Calculated properties

| crystal | space group | system | method | remark | result |
|---|---|---|---|---|---|
| MoP (molybdenum phosphide) | P-6m2 | nickel hopping between interstitial positions | r2SCAN | - | Bader charge of Ni (at the transition state) -0.09 e; magnetic moment of Ni (at the transition state) 0 μB; relaxation volume (at the transition state) 13.7 Å³; shortest Ni-Mo distance (at the transition state) 2.20 Å; shortest Ni-P distance (at the transition state) 2.42 Å |
| NbC | Fm-3m | Ni migration by the vacancy mechanism, on Nb's site, paired with a vacancy of Nb | r2SCAN | - | Bader charge of Ni (at the transition state) 0.40 e; magnetic moment of Ni (at the transition state) 0 μB; relaxation volume (at the transition state) 2.6 Å³; shortest Ni-C distance (at the transition state) 1.89 Å |
| an extra Ni atom in amorphous ZrO2 | - | charge 0, mean over cells | r2SCAN | a learned potential made the glass | Bader charge of Ni (at the start of migration) 0.24 e; net spin moment (at the start of migration) 0.0 μB; distance from Ni to its nearest atom (at the start of migration) 1.85 Å; strain energy of the glass (at the start of migration) 0.96 eV |
| nickel interstitial in hydrogenated SiCN glass, 39 at.% hydrogen | - | charge state 0, averaged over cells | r2SCAN | the glass is a bond-switching model | Bader charge of Ni (at the transition state of migration) 0.11 e; strain energy of the glass (at the transition state of migration) 0.57 eV |
| Ni_i in amorphous GeSe | - | net charge +2, mean of per-cell minimum-energy sites | r2SCAN | a learned potential made the glass | Bader charge of Ni 0.10 e; net spin moment 0.0 μB |
| Ni_i in amorphous Nb2O5 | - | net charge +3, mean of per-cell minimum-energy sites | r2SCAN | a learned potential made the glass | Bader charge of Ni 1.46 e; net spin moment 1 μB |
| HfB2 (hafnium boride) | P6/mmm | Ni_{Hf} | r2SCAN | - | Bader charge of Ni 0.25 e; magnetic moment of Ni 0 μB; relaxation volume -1.3 Å³; shortest Ni-B distance 2.11 Å |
| interstitial Ni in OSG (SiCOH) (a quarter of bridging linkages CH2) | - | net charge +2, mean of per-cell minimum-energy sites | r2SCAN | the glass is a bond-switching model | Bader charge of Ni 1.33 e; net spin moment 2 μB |